First-principles data

gaseous Ir(NO)⁻, doublet, anion of: nitrosyliridium by ωB97X-D3(BJ) → harmonic wave number ν̃ of vibration 1 of 3 in order of increasing energy 278 cm⁻¹, harmonic wave number ν̃ of vibration 2 of 3 in order of increasing energy 714 cm⁻¹, harmonic wave number ν̃ of vibration 3 of 3 in order of increasing energy 1694 cm⁻¹
monoclinic HfO2 (P21/c), C on O's site next to Ti on Hf's site, charge +4, at a 3-fold site of O, C1 symmetry, local vibrational mode: the 3rd highest of 3 by RPBE at r²SCAN's lattice (remark: its lab check passed, but had no case like this; may lie within the host's longitudinal optical band) → wave number within the harmonic approximation 818 cm⁻¹
Si(110) covered with hydrogen except at the reacting site, band of the Si-Si stretch of SiH3 bonded to Si (mixed with the Ge-Si stretch of SiH2 bonded to Ge and Si; one mode per cell) at the reacting site after the step Si2H6(g) → Si2H5* + H* (at two bonded surface atoms (bare Ge and bare Ge)), simulation cell of 1.3 nm² by rev-vdW-DF2 (remark: the product may have lower forms) → wave number (harmonic) 435 cm⁻¹
amorphous SiO2 with a surface OH density of 4.1 nm⁻², band of the O-H stretch of weakly hydrogen-bonded OH bonded to Si (one mode per cell) at the reacting site before the step O-H* + HfCl4 → O-HfCl3* + HCl, simulation cell of 1.5 nm² by r²SCAN+rVV10 (remark: such values missed their lab check in r2SCAN+rVV10; one small patch, and a learned potential made the glass) → wave number (harmonic) 3739 cm⁻¹, harmonic band position after H → D exchange 2722 cm⁻¹
gaseous Lu(OH), name: hydroxolutetium by ωB97X-D3(BJ) → harmonic wave number ν̃ of vibration 1 of 4 in order of increasing energy 303 cm⁻¹, harmonic wave number ν̃ of vibration 2 of 4 in order of increasing energy 318 cm⁻¹, harmonic wave number ν̃ of vibration 3 of 4 in order of increasing energy 654 cm⁻¹, harmonic wave number ν̃ of vibration 4 of 4 in order of increasing energy 4005 cm⁻¹
bare Ru(0001), band of the skeletal bend at Mo bonded to five F and three Ru (mixed with the skeletal bend at Ru bonded to F and 9 Ru; Ru-F stretch of F bonded to Mo and Ru; 5 modes per cell) at the reacting site after the step MoF6 → MoF5* + F*, 1.0 nm² cell by r²SCAN+rVV10 (remark: such values missed their lab check in r2SCAN+rVV10; the product may have lower forms) → intensity-weighted centroid of the harmonic frequencies 359 cm⁻¹
wurtzite gallium nitride (No. 186), complex of a Ca substitutional on Ga and a Li substitutional on Ga, charge -2, Cs symmetry, local vibrational mode: the highest of 5 found about its light atoms, mainly a stretch of N-Li, in a phonon gap by PBEsol at r²SCAN's lattice (remark: its lab check passed, but had no case like this; the defect has a further local mode, which wasn't calculated; further local modes may be missing) → wave number within the harmonic approximation 470 cm⁻¹
gaseous NiF2⁻, doublet, anion of: nickel difluoride by ωB97X-D3(BJ) → harmonic wave number ν̃ of vibration 1 of 4 in order of increasing energy 136 cm⁻¹, harmonic wave number ν̃ of vibration 2 of 4 in order of increasing energy 190 cm⁻¹, harmonic wave number ν̃ of vibration 3 of 4 in order of increasing energy 472 cm⁻¹, harmonic wave number ν̃ of vibration 4 of 4 in order of increasing energy 599 cm⁻¹
zinc blende SiGe, O interstitial defect, an ordered alloy, charge 0, Cs symmetry, local vibrational mode: the highest of 2, mainly a stretch of Si-O by HSE06 at r²SCAN's lattice → harmonic vibrational frequency (64-site supercell, single k-point) 1045 cm⁻¹
bixbyite indium oxide, P substitutional on In, charge +2, C2 symmetry, local vibrational mode: the 2nd highest of 4 by r2SCAN (remark: its lab check passed, but had no case like this) → wave number within the harmonic approximation 895 cm⁻¹
β-Si3N4 (P63/m), Mg on Si's site, charge -2, Cs symmetry, local vibrational mode: the highest of 3, mostly of atoms other than the defect's Mg by RPBE at r²SCAN's lattice → wave number within the harmonic approximation 1208 cm⁻¹
4H-SiC (P63mc), interstitial C next to interstitial N, 4H polytype, charge -1, C1 symmetry, local vibrational mode: the 3rd highest of 7 by RPBE at r²SCAN's lattice → wave number within the harmonic approximation 1069 cm⁻¹